First-principles data

amorphous SiO₂ with 4.1 OH/nm², reaction [C4H12NSi]* + Ru(chd)(CO)3 → [C4H12NSi]Ru(chd)(CO)2* + CO (Ru(chd)(CO)3 = tricarbonyl(1,3-cyclohexadiene)ruthenium) at a full inhibitor layer of bis(dimethylamino)dimethylsilane (bound by SiMe2(NMe2)2 + H* → SiC4H12N* + C2H7N; 2.1 per nm²), in-plane cell area 1.45 nm², pressure of the gas 10 Pa; transition-state theory on r2SCAN+rVV10 (remark: not checked against measurements; an unconfirmed saddle; one patch of a glass that a learned potential made; the slab has a lower form; with estimated vibrations); Arrhenius activation energy of the reaction from the adsorbed state at 250 °C 1.94 eV; log10 of the prefactor of the reaction from the adsorbed state in s⁻¹ at 250 °C 13.9; log k (base 10, k in s⁻¹) for the surface reaction from the adsorbed state at 250 °C -4.7; log10 of the back-reaction rate constant in s⁻¹ at 250 °C 7.9; log10 of the fraction of impinging molecules that react at 250 °C -16.8
Ru(dmpd)2/purge/CH₃CH₂OH/purge cycle for thermal ALD of Ru on Ru(0001), doses: 10 Pa for 2 s then 100 Pa for 10 s, with 5 s purges, dmpd: 2,4-dimethylpentadienyl; a mean-field microkinetic model on optB88-vdW//rev-vdW-DF2 (worse than guessing on published processes) (remark: this model missed its lab check; the model has no sink for the precursor's carbon, so any that stays limits growth; no growth of Ru, with solid C favoured; that may be false, as this functional puts deposition too far uphill); net Ru deposition per ALD cycle at 100 °C 0.00 atoms/nm²; net Ru deposition per ALD cycle at 200 °C 0.00 atoms/nm²; net Ru deposition per ALD cycle at 300 °C 0.00 atoms/nm²; net Ru deposition per ALD cycle at 400 °C 0.00 atoms/nm²
amorphous form of InGaZnO₄, In atom (bonded to 6 O; 3.33 Å from the defect) at an O vacancy holding one H (charge +1; as H on metal; the missing O was bonded to 2 In and 1 Ga; nearest metals Ga at 1.9 Å, In at 2.1 Å, In at 2.7 Å, In at 3.5 Å and In at 3.6 Å); HSE06 on r2SCAN geometries (remark: such values missed their lab check, which had only other elements; a learned potential made the glass); ¹¹⁵In quadrupole coupling C_Q (eQV_zz/h) 150 MHz
Ge, point defect Se_Ge, total magnetic moment 0 μB for q = +2 and 1 μB for q = +1; HISS; mass-weighted structural difference ΔQ = (Σ m_i ΔR_i²)^½ between charge states +2 and +1 0.72 amu^½ Å; ΔR_max between charge states +2 and +1 0.02 Å
gas-phase protolysis Ru(C2H5)Cp(CO)2 + HCOOH → Ru(C2H5)(HCOO)(CO)2 + CpH; PBE0-D3(BJ)//ωB97X-D3(BJ) (remark: the same calculation in ωB97M-V missed its lab check on transition metals' reaction enthalpies); molar reaction enthalpy Δ_rH at T = 298 K 89.7 kJ/mol
rutile SnO₂, point defect Pb_Sn, dopant-favourable growth limit, (Δμ_Pb, Δμ_Sn) = (-1.48, -3.41) eV with respect to the elements; r2SCAN with HSE06 band edges (remark: not checked against measurements); formation energy at the VBM for charge state 0 0.98 eV; formation energy with the Fermi level at midgap 0.98 eV
one Au atom on free-standing monolayer 1H-MoS2 with O in place of one S of the upper face, at the transition state for passing through; r2SCAN+rVV10; energy penalty for distorting the sheet 7.59 eV
rutile TiO₂, point defect V_O, charge 0, spin 1, about C1 symmetry, nucleus: O with 3 Ti at 1.88 to 2.03 Å, 2.03 Å from the atom with the most spin; PBEsol on HSE06 geometries (remark: the sign means little, as η is near 1); ¹⁷O C_Q -1.15 MHz
adsorbate-free Ir(111), F atom (bonded to Mo; F-Mo 1.86 Å) of intact adsorbed MoF6, at a coverage of 0.98/nm²; r2SCAN ΔSCF on r2SCAN+rVV10 geometries (remark: its lab check passed, but had no case like this; partly dissociated, with a bond stretched by over 18%; a charge-transfer final state, so the main line may lie higher); F 1s core-electron binding energy (CEBE) from E_F on a scale anchored to one measured line 682.81 eV
the (001) twin boundary in monoclinic HfO2; HSE (remark: from thin grains and few k-points, so it can be tenths of an eV off; may depend on the cell's size); computed E_g 5.90 eV; highest occupied state energy referenced to the bulk valence-band maximum -0.07 eV; lowest unoccupied level with respect to the bulk conduction band bottom 0.15 eV
wurtzite Ga0.75Sc0.25N with La on 2.08% of the cation sites, stress-free, one quasi-random Ga35Sc12LaN48 cell; HSE06 on r2SCAN+rVV10 geometries (remark: this method missed its lab check); computed VBM–CBM gap (counting any defect levels) 3.6 eV
an interstitial H2 molecule in amorphous In-Ga-Zn oxide (In:Ga:Zn = 10:1:1), mean over sites beside voids; DD-PBE0 + transition-state theory with r2SCAN prefactors (remark: a learned potential made the glass; not checked against measurements); decimal logarithm of the per-second rate of the lowest-barrier step from H₂ to a metal-bonded H plus a hydroxyl group at 100 °C, charge 0 7.1; decimal logarithm of the per-second rate of the lowest-barrier step from H₂ to a metal-bonded H plus a hydroxyl group at 250 °C, charge 0 8.5; decimal logarithm of the per-second rate of the lowest-barrier step from H₂ to a metal-bonded H plus a hydroxyl group at 400 °C, charge 0 9.2
the reaction AlI* → Al* + I* on Cu(111); harmonic transition-state theory on optB88-vdW//rev-vdW-DF2 (remark: the same calculation in rev-vdW-DF2 missed its lab check on barriers; an earlier saddle may be higher); log₁₀ of the forward rate constant k_f (s⁻¹) at 200 °C 9.5; log₁₀ of the forward rate constant k_f (s⁻¹) at 300 °C 10.1; log₁₀ of the forward rate constant k_f (s⁻¹) at 400 °C 10.5; log10 k_b (s⁻¹ per site, unit coverages) at 300 °C 12.2; log10 of the probability of reaction per surface impingement from the gas at 300 °C 0.0
zircon-type HfSiO₄, V_O–F_O pair, most favourable atomic arrangement for each defect charge; HSE (remark: not checked against measurements); minimum principal component of the elastic dipole tensor, charge state +3, Fermi level at the valence band maximum (positive for expansion) 2.2 eV; intermediate principal value of the force dipole tensor (elastic dipole, positive for dilation of the crystal) in the +3 charge state, E_F at the valence band top 4.7 eV; largest elastic dipole eigenvalue at charge +3, Fermi energy at the valence-band maximum (positive if the lattice expands) 16.1 eV
Cl/Si₀.₅Ge₀.₅(100)-(2×1) at a coverage of one Cl on each dimer atom, etch step (*Ge)2(*SiCl)GeCl + HCl(g) → (*Ge)(*SiCl)GeCl2 + *GeH (HCl breaking the Ge-Ge back bond), central Ge, starting bonds to Cl/Ge/Ge/Si = 2.16/2.44/2.45/2.47 Å, dissociation of the 2.45 Å bond, 1.22 nm² per cell; rev-vdW-DF2//r2SCAN+rVV10 (remark: r2SCAN+rVV10 missed its lab check on barriers; a lower path may exist; one random arrangement of the alloy); barrier height ΔE‡ above the adsorbed pre-reaction complex 1.54 eV; energy of the transition state with respect to the infinitely separated reactants 1.39 eV; backward barrier 1.12 eV; overall energy barrier (largest rise from any state to a later one) 1.54 eV
solid W(C2HF6P)(CO)5 (C2HF6P has SMILES FC(F)(F)PC(F)(F)F), molecular crystal, space group P-1, 2 formula units per primitive cell; r2SCAN+rVV10//rev-vdW-DF2 (remark: the same calculation in rev-vdW-DF2 missed its lab check on differences between like compounds); electronic sublimation energy (no vibrational corrections) 103.3 kJ/mol; ΔH_sub(298 K) 97.8 kJ/mol
adsorbate-free Al(111), F atom (bonded to 2 Al of the surface) of the adsorbed product of the step MoF6 → MoF5* + F*, at a coverage of 0.91/nm²; r2SCAN ΔSCF on r2SCAN+rVV10 geometries (remark: not checked against measurements; the product may have lower forms); F 1s CLS vs. Mo-bonded F in gas-phase MoF₆ (WF of the adsorbate-free surface added) -2.96 eV; ΔBE_initial(F 1s) vs. F bonded to Mo in MoF₆(g), with Φ of the adsorbate-free surface added -0.78 eV; final-state effect on the F 1s core-electron binding energy shift from F bonded to Mo in gaseous MoF₆, with energy scales aligned by adding the adsorbate-free surface's work function -2.18 eV
single gas-phase pair of neutral Ti and Se atoms, state: lowest found, energy reference: free atoms; scalar-relativistic CCSD(T) (remark: not checked against measurements); interatomic potential at 0.25 Å 8070.3 eV; interatomic potential at 0.3 Å 5256.8 eV; interatomic potential at 0.35 Å 3630.3 eV; interatomic potential at 0.4 Å 2564.9 eV; interatomic potential at 0.45 Å 1787.9 eV; interatomic potential at 0.5 Å 1280.2 eV
gas-phase dissociation MoCp2Br → MoCp2 + Br; ωB97M-V//ωB97X-D3(BJ) (remark: not checked against measurements); BDE(0 K) 2.87 eV
hydroxylated m-ZrO₂(1̄11) with 4.5 bridging OH/nm², reaction O-H* + HfCp(OMe)3 → O-Hf(C5H5)(OMe)2* + MeOH (HfCp(OMe)3 = (cyclopentadienyl)trimethoxohafnium), supercell area of 1.33 nm²; r2SCAN+rVV10 (remark: this method missed its lab check on barriers; a lower path may exist); energy of the transition state with respect to the separated reactants -2.45 eV
the gas-phase dissociative ionization e⁻ + GeBr2I2 → GeBr2I + I⁺ + 2 e⁻; r2SCAN-D4//ωB97X-D3(BJ) (remark: not checked against measurements); thermochemical threshold E_th(0 K) 12.64 eV
the gas-phase dissociative ionization e⁻ + CF → C⁺ + F + 2 e⁻; ωB97M-V//ωB97X-D3(BJ) (remark: not checked against measurements); thermochemical threshold E_th(0 K) 17.04 eV
β-Si₃N₄, point defect V_N, charge -2, spin 1/2, on the N site with 3 Si at a mean 1.74 Å, about Cs symmetry, nucleus: N with 3 Si at 1.70 to 1.83 Å, 1.83 Å from the atom with the most spin; r2SCAN on HSE06 geometries (remark: in a test radical the isotropic part was over 25% off the all-electron value); a_iso(¹⁴N) 46.3 MHz; nitrogen-14 anisotropic hyperfine parameter (A∥ − a)/2 2.32 MHz
gaseous NbOCl2, name: dichlorooxoniobium; ωB97M-V//ωB97X-D3(BJ) (remark: not checked against measurements; spin-contaminated); electron affinity (vertical) 1.89 eV